crystal; symmetry; case; method; result
Cs5KTi2O7; P2_1; gap: HSE06; the Bethe-Salpeter equation (on r2SCAN's bands); "binding energy of the lowest singlet exciton by the Bethe-Salpeter equation 1.326 eV; height of the first bright exciton above the lowest singlet 354 meV; separation of the lowest singlet from the first that isn't dark 0.000 meV; total oscillator strength of the first bright exciton 0.27 per nm³; best-polarised oscillator strength of the first bright exciton 0.8 per nm³"
BaTaVO6; Pmc2_1; -; the Bethe-Salpeter equation (on r2SCAN's bands); "binding energy of the lowest singlet exciton by the Bethe-Salpeter equation 0.846 eV; height of the first bright exciton above the lowest singlet 10 meV; separation of the lowest singlet from the first that isn't dark 10 meV; total oscillator strength of the first bright exciton 2.12 per nm³; best-polarised oscillator strength of the first bright exciton 6.4 per nm³; height of the lowest singlet exciton above the lowest triplet 168.5 meV"
Ca2Ti3O8; C2/m; gap: G0W0; the Bethe-Salpeter equation (on r2SCAN's bands); "binding energy of the lowest singlet exciton by the Bethe-Salpeter equation 0.930 eV; height of the first bright exciton above the lowest singlet 74 meV; separation of the lowest singlet from the first that isn't dark 41 meV; total oscillator strength of the first bright exciton 0.35 per nm³; best-polarised oscillator strength of the first bright exciton 1.1 per nm³; height of the lowest singlet exciton above the lowest triplet 98.4 meV"
Na2MgNb4O8; P2/c; -; the Bethe-Salpeter equation (on r2SCAN's bands); binding energy of the lowest singlet exciton by the Bethe-Salpeter equation 0.201 eV
Sr2RuC18H18Br6; P-3; -; the Bethe-Salpeter equation (on r2SCAN's bands); "binding energy of the lowest singlet exciton by the Bethe-Salpeter equation 1.990 eV; separation of the lowest singlet from the first that isn't dark 1849 meV; height of the lowest singlet exciton above the lowest triplet 481.6 meV"
PbHfCl6; C2; -; the Bethe-Salpeter equation (on r2SCAN's bands); "binding energy of the lowest singlet exciton by the Bethe-Salpeter equation 1.256 eV; height of the lowest singlet exciton above the lowest triplet 254.2 meV; best-polarised oscillator strength of the first bright exciton 6.1 per nm³; total oscillator strength of the first bright exciton 2.02 per nm³; separation of the lowest singlet from the first that isn't dark 0.000 meV; height of the first bright exciton above the lowest singlet 0.000 meV"
ZrTi2O6; P1; -; the Bethe-Salpeter equation (on r2SCAN's bands); "binding energy of the lowest singlet exciton by the Bethe-Salpeter equation 0.524 eV; height of the lowest singlet exciton above the lowest triplet 69.5 meV; best-polarised oscillator strength of the first bright exciton 1.8 per nm³; total oscillator strength of the first bright exciton 0.59 per nm³; separation of the lowest singlet from the first that isn't dark 0.000 meV; height of the first bright exciton above the lowest singlet 0.000 meV"
B3ON2F; P2_12_12_1; -; the Bethe-Salpeter equation (on r2SCAN's bands); "binding energy of the lowest singlet exciton by the Bethe-Salpeter equation 1.315 eV; height of the lowest singlet exciton above the lowest triplet 162.1 meV; best-polarised oscillator strength of the first bright exciton 21.8 per nm³; total oscillator strength of the first bright exciton 7.26 per nm³; separation of the lowest singlet from the first that isn't dark 0.000 meV; height of the first bright exciton above the lowest singlet 194 meV"
Sr9Y2O12; P-3m1; gap: G0W0; the Bethe-Salpeter equation (on r2SCAN's bands); "binding energy of the lowest singlet exciton by the Bethe-Salpeter equation 0.554 eV; height of the first bright exciton above the lowest singlet 5 meV; separation of the lowest singlet from the first that isn't dark 5 meV; total oscillator strength of the first bright exciton 1.00 per nm³; best-polarised oscillator strength of the first bright exciton 1.5 per nm³; height of the lowest singlet exciton above the lowest triplet 41.0 meV"
In3Ge(PF6)3ClF; P1; gap: G0W0; the Bethe-Salpeter equation (on r2SCAN's bands); "binding energy of the lowest singlet exciton by the Bethe-Salpeter equation 1.688 eV; height of the first bright exciton above the lowest singlet 236 meV; separation of the lowest singlet from the first that isn't dark 0.000 meV; total oscillator strength of the first bright exciton 0.17 per nm³; best-polarised oscillator strength of the first bright exciton 0.5 per nm³; height of the lowest singlet exciton above the lowest triplet 1385.0 meV"
TeSeO4; P4_2/m; -; the Bethe-Salpeter equation (on r2SCAN's bands); "binding energy of the lowest singlet exciton by the Bethe-Salpeter equation 0.659 eV; height of the first bright exciton above the lowest singlet 0.000 meV; separation of the lowest singlet from the first that isn't dark 0.000 meV; total oscillator strength of the first bright exciton 5.14 per nm³; best-polarised oscillator strength of the first bright exciton 15.4 per nm³; height of the lowest singlet exciton above the lowest triplet 508.9 meV"
B4O3N2; C2/c; -; the Bethe-Salpeter equation (on r2SCAN's bands); "binding energy of the lowest singlet exciton by the Bethe-Salpeter equation 1.114 eV; height of the first bright exciton above the lowest singlet 100 meV; separation of the lowest singlet from the first that isn't dark 100 meV; total oscillator strength of the first bright exciton 8.90 per nm³; best-polarised oscillator strength of the first bright exciton 26.7 per nm³; height of the lowest singlet exciton above the lowest triplet 188.2 meV"